{"formula": "open-framework Si (Si24)", "sg": "Cmcm", "xc": "DFT (r2SCAN)", "mean surface energy of the equilibrium shape [J/m²]": 1.28, "share of the equilibrium shape on its main form of face [%]": 22, "flatness of the equilibrium shape": 1.06, "elongation of the equilibrium shape": 1.15, "sphericity of the equilibrium shape": 0.96, "formation energy of a 5 nm particle [eV per atom]": 0.328, "experimental value": "Si (Fd-3m): surface energy = 1.23 J/m² ({111} implied)"}
{"formula": "ordered RbTe0.5Se0.5", "sg": "#59", "xc": "r2SCAN+rVV10", "mean surface energy of the equilibrium shape [J/m²]": 0.17, "flatness of the equilibrium shape": 1.32, "elongation of the equilibrium shape": 1.14, "formation energy of a 5 nm particle [eV per atom]": -0.952}
{"formula": "Ta20Si13", "sg": "#15", "xc": "DFT (r2SCAN)", "mean surface energy of the equilibrium shape [J/m²]": 2.22, "share of the equilibrium shape on its main form of face [%]": 26, "flatness of the equilibrium shape": 1.4, "elongation of the equilibrium shape": 1.02, "sphericity of the equilibrium shape": 0.93, "formation energy of a 5 nm particle [eV per atom]": -0.340}
{"formula": "CaCu2O4", "sg": "Ccce", "xc": "DFT (r2SCAN)", "mean surface energy of the equilibrium shape [J/m²]": 0.58, "share of the equilibrium shape on its main form of face [%]": 78, "flatness of the equilibrium shape": 1.57, "elongation of the equilibrium shape": 1.63, "formation energy of a 5 nm particle [eV per atom]": -1.348}
{"formula": "Ta14AuS2", "sg": "#139", "xc": "DFT (r2SCAN)", "mean surface energy of the equilibrium shape [J/m²]": 0.67, "share of the equilibrium shape on its main form of face [%]": 78, "flatness of the equilibrium shape": 6.36, "elongation of the equilibrium shape": 1, "sphericity of the equilibrium shape": 0.55, "formation energy of a 5 nm particle [eV per atom]": -0.003}
{"formula": "Y8C3", "sg": "#166", "xc": "r2SCAN+D4", "mean surface energy of the equilibrium shape [J/m²]": 1.04, "share of the equilibrium shape on its main form of face [%]": 50, "flatness of the equilibrium shape": 1.28, "elongation of the equilibrium shape": 1, "sphericity of the equilibrium shape": 0.91, "formation energy of a 5 nm particle [eV per atom]": -0.089}
{"formula": "Ni2SnO4", "sg": "#227", "xc": "r2SCAN+U", "remark": "with most of the surface rearranged", "mean surface energy of the equilibrium shape [J/m²]": 1.60, "share of the equilibrium shape on its main form of face [%]": 45, "flatness of the equilibrium shape": 1, "elongation of the equilibrium shape": 1, "sphericity of the equilibrium shape": 0.97, "formation energy of a 5 nm particle [eV per atom]": -1.345}
{"formula": "Hf7TeO16", "sg": "#4", "xc": "DFT (r2SCAN)", "mean surface energy of the equilibrium shape [J/m²]": 0.71, "share of the equilibrium shape on its main form of face [%]": 62, "flatness of the equilibrium shape": 3.41}
{"formula": "CsTa2V4Sb6", "sg": "#12", "xc": "r2SCAN+rVV10", "mean surface energy of the equilibrium shape [J/m²]": 0.58, "share of the equilibrium shape on its main form of face [%]": 56, "flatness of the equilibrium shape": 3.13, "elongation of the equilibrium shape": 1.02, "sphericity of the equilibrium shape": 0.74, "formation energy of a 5 nm particle [eV per atom]": -0.170}
{"formula": "Tl2HfO3", "sg": "P21/m", "xc": "DFT (r2SCAN)", "mean surface energy of the equilibrium shape [J/m²]": 0.25, "share of the equilibrium shape on its main form of face [%]": 39, "flatness of the equilibrium shape": 1.04, "elongation of the equilibrium shape": 2.5, "sphericity of the equilibrium shape": 0.78, "formation energy of a 5 nm particle [eV per atom]": -2.120}
{"formula": "KNb8P4Se8", "sg": "#187", "xc": "r2SCAN+rVV10", "mean surface energy of the equilibrium shape [J/m²]": 0.53, "share of the equilibrium shape on its main form of face [%]": 63, "flatness of the equilibrium shape": 4.58, "elongation of the equilibrium shape": 1, "sphericity of the equilibrium shape": 0.66, "formation energy of a 5 nm particle [eV per atom]": -0.967}
{"formula": "CsScIr5Ge2", "sg": "#123", "xc": "DFT (r2SCAN)", "mean surface energy of the equilibrium shape [J/m²]": 0.70, "share of the equilibrium shape on its main form of face [%]": 65, "flatness of the equilibrium shape": 3.9, "elongation of the equilibrium shape": 1, "sphericity of the equilibrium shape": 0.69, "formation energy of a 5 nm particle [eV per atom]": -0.273}
{"formula": "BaZrN2", "sg": "#129", "xc": "DFT (r2SCAN)", "mean surface energy of the equilibrium shape [J/m²]": 0.90, "share of the equilibrium shape on its main form of face [%]": 43, "flatness of the equilibrium shape": 1.71, "elongation of the equilibrium shape": 1, "sphericity of the equilibrium shape": 0.86, "formation energy of a 5 nm particle [eV per atom]": -1.390}
{"formula": "Hf5Ni21Pt5Te10", "sg": "I4", "xc": "DFT (r2SCAN)", "mean surface energy of the equilibrium shape [J/m²]": 0.34, "share of the equilibrium shape on its main form of face [%]": 84, "flatness of the equilibrium shape": 9.5, "elongation of the equilibrium shape": 1, "sphericity of the equilibrium shape": 0.45}
{"formula": "CsBaBi2Nb3O12", "sg": "#155", "xc": "DFT-PBEsol", "remark": "with most of the surface rearranged", "mean surface energy of the equilibrium shape [J/m²]": 0.29, "share of the equilibrium shape on its main form of face [%]": 49, "flatness of the equilibrium shape": 3.08, "elongation of the equilibrium shape": 1, "sphericity of the equilibrium shape": 0.76, "formation energy of a 5 nm particle [eV per atom]": -2.266}
{"formula": "BiScO3", "sg": "Pnma", "xc": "DFT (r2SCAN)", "mean surface energy of the equilibrium shape [J/m²]": 0.52, "share of the equilibrium shape on its main form of face [%]": 50, "flatness of the equilibrium shape": 1.65, "elongation of the equilibrium shape": 1.11, "sphericity of the equilibrium shape": 0.80, "formation energy of a 5 nm particle [eV per atom]": -2.420}
{"formula": "Ta3Nb2S2", "sg": "I4/mmm", "xc": "DFT (r2SCAN)", "mean surface energy of the equilibrium shape [J/m²]": 0.37, "share of the equilibrium shape on its main form of face [%]": 86, "flatness of the equilibrium shape": 11.43, "elongation of the equilibrium shape": 1, "sphericity of the equilibrium shape": 0.41}
{"formula": "Ba2LaC10O3", "sg": "#59", "xc": "DFT (r2SCAN)", "mean surface energy of the equilibrium shape [J/m²]": 0.66, "share of the equilibrium shape on its main form of face [%]": 70, "flatness of the equilibrium shape": 6.34, "elongation of the equilibrium shape": 1.14, "sphericity of the equilibrium shape": 0.55, "formation energy of a 5 nm particle [eV per atom]": -0.998}
{"formula": "Pt4Si7", "sg": "#227", "xc": "DFT-PBEsol", "mean surface energy of the equilibrium shape [J/m²]": 1.09, "flatness of the equilibrium shape": 1, "elongation of the equilibrium shape": 1, "formation energy of a 5 nm particle [eV per atom]": -0.368}
{"formula": "Hf2RuAu", "sg": "#129", "xc": "DFT (r2SCAN)", "mean surface energy of the equilibrium shape [J/m²]": 1.77, "share of the equilibrium shape on its main form of face [%]": 21, "flatness of the equilibrium shape": 1.13, "elongation of the equilibrium shape": 1, "sphericity of the equilibrium shape": 0.94, "formation energy of a 5 nm particle [eV per atom]": -0.343}
{"formula": "BaFe10Ge5", "sg": "#83", "xc": "DFT (r2SCAN)", "mean surface energy of the equilibrium shape [J/m²]": 1.32, "share of the equilibrium shape on its main form of face [%]": 29, "flatness of the equilibrium shape": 1, "elongation of the equilibrium shape": 1.14, "sphericity of the equilibrium shape": 0.95, "formation energy of a 5 nm particle [eV per atom]": 0.086}
{"formula": "FeNi3", "sg": "#123", "xc": "DFT (r2SCAN)", "mean surface energy of the equilibrium shape [J/m²]": 2.33, "flatness of the equilibrium shape": 1, "elongation of the equilibrium shape": 1.01, "sphericity of the equilibrium shape": 0.95, "formation energy of a 5 nm particle [eV per atom]": 0.156}
{"formula": "ramsdellite-type titanium dioxide", "xc": "DFT (r2SCAN)", "mean surface energy of the equilibrium shape [J/m²]": 0.74, "share of the equilibrium shape on its main form of face [%]": 29, "flatness of the equilibrium shape": 1.14, "elongation of the equilibrium shape": 1.46, "sphericity of the equilibrium shape": 0.89, "formation energy of a 5 nm particle [eV per atom]": -3.198, "experimental value": "TiO2 (rutile, P42/mnm): mean surface energy = 2.2 J/m² (anhydrous surface)"}
{"formula": "Ba5Pa4O15", "sg": "#165", "xc": "DFT (r2SCAN)", "mean surface energy of the equilibrium shape [J/m²]": 0.86, "share of the equilibrium shape on its main form of face [%]": 24, "flatness of the equilibrium shape": 1.27, "elongation of the equilibrium shape": 1, "sphericity of the equilibrium shape": 0.93, "formation energy of a 5 nm particle [eV per atom]": -3.480}